Calculated properties

r2SCAN+rVV10 run on HfCl4/a-SiO2 (dried surface, strained exposed Si, 1.4 free OH nm⁻²), associative (non-dissociative) adsorption at 0.69 nm⁻² (remark: this method missed its lab check; one small patch, and a learned potential made the glass; the surface is metastable, as it has a lower form; at best metastable, as a reacted form is lower in r2SCAN+rVV10) finished: electronic adsorption energy ΔE_ads, exothermic negative = -1.23 eV
HSE06-D3//r2SCAN+rVV10 run on Hf(NEtMe)4 adsorbed on Si(100)-(2×1), with one H on each dimer atom, associative (non-dissociative) adsorption at 0.42 nm⁻² (remark: not checked against measurements) finished: electronic adsorption energy ΔE_ads, exothermic negative = -0.87 eV
r2SCAN+rVV10//rev-vdW-DF2 run on RuO3* on Al-terminated RuAl(100) (remark: the same calculation in rev-vdW-DF2 missed its lab check) finished: adsorbate binding energy (negative = attractive) = -6.90 eV, formation energy, ΔE_form, using solid Ru, H2O gas and H2 gas as references = -0.19 eV
RPBE//rev-vdW-DF2 run on cyclo[C(CH2CH3)(SiH3)CHCHCHCH] adsorbed on RuSi(110) (CsCl structure) with mixed Ru/Si termination (remark: the same calculation in rev-vdW-DF2 missed its lab check) finished: adsorbate binding energy (negative = attractive) = -0.60 eV, reaction energy to form it from the gases CH4, SiH4 and H2 = 7.72 eV
rev-vdW-DF2//r2SCAN+rVV10 run on PH3 adsorbed at the fluorinated (0001) face of α-Al2O3, 15.3 bridging F per square nanometre, associative (non-dissociative) adsorption at 0.73 nm⁻² (remark: not checked against measurements) finished: electronic adsorption energy ΔE_ads, exothermic negative = -0.14 eV
RPBE-D3//r2SCAN+rVV10 run on H2S adsorbed on aminated monoclinic HfO2 (001) with surface densities of 3.8 bridging NH2 and 3.8 bridging OH per nm², associative (non-dissociative) adsorption at 0.95 nm⁻² (remark: not checked against measurements; the surface is metastable, as it has a lower form) finished: electronic adsorption energy ΔE_ads, exothermic negative = -0.39 eV
RPBE-D3//r2SCAN+rVV10 run on AsH3/anatase-TiO2(101), clean surface, associative (non-dissociative) adsorption at 0.86 nm⁻² (remark: not checked against measurements) finished: electronic adsorption energy ΔE_ads, exothermic negative = -0.51 eV
HSE06-D3//r2SCAN+rVV10 run on hexafluoroacetylacetone (enol) adsorbed on bare Ge(100), with buckled dimers (p(2×2)), associative (non-dissociative) adsorption at 0.78 nm⁻² (remark: the same calculation in r2SCAN+rVV10 missed its lab check) finished: electronic adsorption energy ΔE_ads, exothermic negative = -1.82 eV
RPBE//rev-vdW-DF2 run on CH3C(CH3)NH* on the N-terminated ε-TaN(10-11) surface (remark: the same calculation in rev-vdW-DF2 missed its lab check) finished: adsorbate binding energy (negative = attractive) = -1.56 eV, reaction energy to form it from the gases CH4, NH3 and H2 = 1.92 eV
RPBE//rev-vdW-DF2 run on AlBr2I* on Al-terminated Al3Ti(110) (remark: the same calculation in rev-vdW-DF2 missed its lab check) finished: adsorbate binding energy (negative = attractive) = -1.31 eV, formation energy taking Al(s), HBr(g), HI(g) and H2(g) as the reference states = -4.14 eV
r2SCAN+rVV10 run on H2S adsorbed at the fluorinated (-111) face of monoclinic ZrO2, 18.0 F per square nanometre, associative (non-dissociative) adsorption at 0.75 nm⁻² (remark: not checked against measurements; the surface is metastable, as it has a lower form; a bond of the surface opens) finished: electronic adsorption energy ΔE_ads, exothermic negative = -0.64 eV
ωB97M-V//r2SCAN+rVV10 run on Mo(CO)6 adsorbed on the hydrogen-terminated Si0.5Ge0.5(100) surface with a (2×1) dimer reconstruction and a single H on each dimer atom, associative (non-dissociative) adsorption at 0.82 nm⁻² (remark: not checked against measurements; one random arrangement of the alloy) finished: electronic adsorption energy ΔE_ads, exothermic negative = -0.52 eV